Computed values

With r²SCAN+rVV10, we obtain for an N atom (bonded to 3 C and In) of intact adsorbed (3-dimethylaminopropyl)dimethylindium on clean amorphous InGaZnO$_{4}$ surface (adsorbed at an areal density of 0.86/nm²) (remark: one small patch, and a learned potential made the glass; partly dissociated, with a bond stretched by over 18%; at best metastable, as a reacted form is lower) a length of the shortest nitrogen–carbon bond of 1.47 Å, a longest N–C bond of 1.49 Å, a N–In bond length of 2.34 Å and a Δz above the uppermost heavy atom of the adsorbate-free surface of 2.5 Å.

With ωB97M-V//ωB97X-D3(BJ), we obtain for gaseous BCl(NSi2H6) (name: chloro(disilylamido)boron) (remark: not checked against measurements) an IP_ad of 6.06 eV.

Calculations on the [001] step on the (110) surface of tungsten in Im-3m, No. 229 (unreconstructed, monatomic step, from vicinal (210), terrace width 6.7 Å) with PBEsol (remark: such dipoles came out smaller than the few measured ones) yield a step-induced dipole moment μ per edge repeat (μ > 0 lowers the work function) of 0.298 D.

With transition-state theory on HSE06-D3(BJ)//r²SCAN+rVV10, we obtain for the reaction O-H* + RuO4 → O-RuO3(OH)* on (0001) facet of wurtzite-type ZnO bearing 5.6 bridging hydroxyl (OH) groups per square nanometer (surface cell area 1.08 nm², p = 10 Pa) (remark: r2SCAN+rVV10 missed its lab check on sticking probabilities; a higher saddle may lie on the way; its electronic state is in doubt; other bonds change too; the path was followed in a higher electronic state; the polar slab has an unscreened field) a log10 of the rate constant of the reverse reaction in s⁻¹ at 250 °C of 9.0.

With rev-vdW-DF2, we obtain for the TMA precursor adsorbed on bare RuAl(110) (adsorbed without dissociation, 1.00/nm²) (remark: the same calculation in r2SCAN+rVV10 missed its lab check; counts from the monomer, though the vapour can be largely dimers) a binding energy to the surface (negative if bound) of -1.85 eV.

Calculations on loss of a C atom from CCO* to the Mo(111) surface, leaving CO* + C* with rev-vdW-DF2 (remark: not checked against measurements) yield a reaction energy with each species adsorbed separately of 0.58 eV.

With transition-state theory on ωB97M-V//r²SCAN+rVV10, we obtain for the reaction O-[C4H12NSi]* + Ru(EtCp)2 → O-Ru(EtCp)* + [C4H12NSi]EtCp (Ru(EtCp)2 = bis(ethylcyclopentadienyl)ruthenium) at a full inhibitor layer of bis(dimethylamino)dimethylsilane (bound by SiMe2(NMe2)2 + H* → SiC4H12N* + C2H7N; 2.1 per nm²), less one molecule per cell, on amorphous SiO$_{2}$ with 4.1 OH per 100 Å² of surface (surface cell area 1.45 nm², p = 10 Pa) (remark: not checked against measurements; a higher saddle may lie on the way; an unconfirmed saddle; one patch of a glass that a learned potential made; the reference layer relaxed to a lower form; the slab has a lower form; with estimated vibrations) a log10 of the first-order rate constant for reaction of the adsorbed species, in s⁻¹, at 250 °C of -29.2.

Calculations on the reaction C2H5S2* → C2H4S + S* + H* at a full inhibitor layer of 1,2-ethanedithiol (bound by ethanedithiol + NH2* → C2H5S2* + NH3; 3.4 per nm²) on amorphous Si3N4 with 4.3 NH2 and 4.3 NH per nm² (1.16 nm² cell) with transition-state theory on rev-vdW-DF2//r²SCAN+rVV10 (remark: r2SCAN+rVV10 missed its lab check on layers' densities and losses; its edge-sharing tetrahedra may be unusually reactive; one patch of a glass that a learned potential made; other bonds change too; the reference surface relaxed to a lower form; the slab has a lower form) yield an Arrhenius parameter E$_{a}$ for the forward rate constant at 250 °C of 1.98 eV, a log10 of the forward reaction rate constant in s⁻¹, T = 250 °C of -6.7, a log10 of the rate constant of the reverse reaction in s⁻¹ at 250 °C of -0.4, an Arrhenius activation energy for product desorption into the gas phase at 250 °C of 0.44 eV and a log10(k$_{des}$/s⁻¹) of the gaseous product at 250 °C of 11.4.

Calculations on a shorted capacitor of wurtzite Al0.67Sc0.33N (0001) between Pt(111) electrodes (8 cation planes thick, ordered alloy with zigzag chains of the rarer cation, fcc Pt strained to fit the film, abrupt single-domain model, with Al in place of all the outermost cations at its top interface, polarized away from the top interface) with RPBE on r²SCAN+rVV10 geometries (remark: the same calculation in HSE06 missed its lab check) yield a conduction-band offset from the electrode Fermi level (P away from the interface) of 1.73 eV, a Φ$_{n}$ (P pointing toward the interface) of 1.95 eV, a p-type Schottky barrier with polarisation pointing away from the interface of 1.24 eV and a hole barrier Φ$_{h}$ at the interface with positive bound polarization charge of 1.02 eV.

Calculations on In$_{2}$Ir in Fddd, No. 70 (r2SCAN-relaxed structure, a < b < c) with HSE06 + Boltzmann transport with a constant mean free path (remark: not checked against measurements) yield an orbital contribution to the transverse MR ratio (3-axis avg., B·λ = 100 T·nm) of 3.6 %, an orbital contribution to the transverse MR ratio (3-axis avg., B·λ = 1000 T·nm) of 81 %, a relative resistivity change from orbital motion in a longitudinal magnetic field, averaged over three axes at Bℓ = 100 T nm of 1.8 % and a relative resistivity change from orbital motion in a longitudinal magnetic field, averaged over three axes at Bℓ = 1000 T nm of 32 %.

Calculations on the reaction CHCHCC* → CCHCC* + H* on Al/Co-terminated CoAl(110) with harmonic transition-state theory on optB88-vdW//rev-vdW-DF2 (remark: the same calculation in rev-vdW-DF2 missed its lab check on barriers) yield a 200 °C forward rate constant, log10(k/s⁻¹) of 8.2, a 300 °C forward rate constant, log10(k/s⁻¹) of 9.1, a 400 °C forward rate constant, log10(k/s⁻¹) of 9.8 and a common logarithm of the rate constant of the back reaction in s⁻¹ per site, at 300 °C and unit coverages of 6.8.

Calculations on a $\mathrm{Hf_{Ga}}$ center in gallium phosphide (1×10²⁰ cm⁻³ of defects in the +1 charge state, neglecting phonon-carrier scattering) with PBEsol (partly with r²SCAN force constants) + T-matrix and Boltzmann transport (remark: the same calculation in r2SCAN missed its lab check on dopants that give free carriers; the defect's scattering is probably a little low; from a small supercell, whose images affect the defect strongly) yield a mode-averaged phonon-defect scattering rate at ν = 0.5 THz of 0.069 ns⁻¹, a mode-averaged phonon-defect scattering rate at ν = 1 THz of 1.6 ns⁻¹, a mode-averaged phonon-defect scattering rate at ν = 1.5 THz of 26 ns⁻¹, a mode-averaged phonon-defect scattering rate at ν = 2 THz of 180 ns⁻¹ and a mode-averaged phonon-defect scattering rate at ν = 3 THz of 67 ns⁻¹.

Calculations on HfCl4 adsorbed on Cu2O(100) with 5.6 bridging OH per nm² (a model of copper's native oxide) (1.43 nm² cell) with r²SCAN+rVV10 yield a shortest adsorbate–surface Hf–O distance (Hf of the adsorbate, O of the surface) of 2.30 Å, a shortest adsorbate–surface Cl–H distance (Cl of the adsorbate, H of the surface) of 2.31 Å, a largest Hf-Cl bond stretch on adsorption of 6 % and a net charge of the adsorbed molecule by Bader charge analysis of -0.11 e.

With rev-vdW-DF2//r²SCAN+rVV10, we obtain for the etch step (*Si)3SiF + HF(g) + HF(g) → (*Si)2SiF2 + *SiH + HF(g) (HF breaking the Si-Si back bond, with a second HF as the proton's relay) on Si(111) with one H on each top Si atom (surface area of 1.15 nm² per cell) (remark: not checked against measurements) a co-adsorption energy of both molecules before reaction (negative if bound) of -0.65 eV, a reaction energy from the separated reactants to the separated products of -0.49 eV, an E(adsorbed products) − E(separated reactants) of -0.73 eV and a desorption energy of the volatile product of 0.24 eV.

With RPBE//rev-vdW-DF2, we obtain for the reaction Ru(MeCp)2(g) + 5 chd(g) → Ru(s) + 5 C6H6(g) + 6 C2H4(g) (chd: 1,3-cyclohexadiene) (remark: this method missed its lab check, putting depositions too far uphill) an electronic energy of reaction of -1.08 eV, a Gibbs reaction energy at 200 °C, all gases at 1 bar each of -5.15 eV, a Gibbs reaction energy at 300 °C, all gases at 1 bar each of -5.91 eV and a Gibbs reaction energy at 400 °C, all gases at 1 bar each of -6.68 eV.

Calculations on the surface step CH$_{3}$C(CH$_{2}$)N* + O* → CH$_{3}$C(CH)N* + OH* on the (0001) face of cobalt with rev-vdW-DF2 (remark: this method missed its lab check) yield a ΔE‡ from the separately adsorbed reactants of 1.13 eV.